crystal  space group  system  method  remark  result
Pb4SnSeTe4  R3m  (11-20) slab, t_film = 9.1 Å  GGA-PBE  -  mean distance to the nearest neighbour 2.998 Å; distance between the film's outermost nuclei 7.333 Å; shortest distance between two atoms 2.766 Å
L12 PtAu3  -  -  r²SCAN  -  density 19.29 g/cm³; mean distance to the nearest neighbour 2.881 Å; mean distance from Pt to its 12 nearest neighbours 2.881 Å; mean distance from Au to its 12 nearest neighbours 2.881 Å
In2Ga2As3Sb  P1  neutral missing As atom (v_As) (site 3 of 3), 32-atom supercell, elemental reference states  PET-OMat-S (machine-learned potential)  -  defect formation energy 1.98 eV
WIr  -  (100) film, about 11 Å thick  r²SCAN  -  work function 5.06 eV
Ni2GeSi  -  (100) film, about 9 Å thick, with Sn for the outermost Ge  LDA  -  density of states within about 0.2 eV of the Fermi level 0.346 states/eV per atom
SnSi3CGe3  R3m  neutral missing Ge atom (v_Ge) (site 1 of 3), 32-site supercell  GGA-PBE  -  density of states within about 0.4 eV of the Fermi level 0.188 states/eV per atom
Mn3InC  Pm-3m  -  r²SCAN  doubtful  volume 13.5 Å³ per atom
δ-MoN  P63mc  P-on-N substitution (P_N) (site 2 of 2), 1 in every 16 substituted  GGA-PBE  -  density of states within about 0.4 eV of the Fermi level 0.439 states/eV per atom
β-Si3N4  P63/m  Al-on-Si substitution (Al_Si), 1 in every 12 substituted  GGA-PBE  doubtful: it includes the strain energy of another functional's geometry  substitution energy 1.14 eV
WMo2Si6  C222  (001) slab, t_film = 19.7 Å  GGA-PBEsol  -  surface energy 2.22 J/m²
BAs  P63/mmc  sheet, 2 layers  LDA  -  cleavage energy 0.17 J/m²
AlGaB4N6  Pm  neutral missing B atom (v_B) (site 3 of 4), 24-atom supercell, elemental reference states  SevenNet-l3i5+D3(BJ) (machine-learned potential)  -  defect formation energy 6.56 eV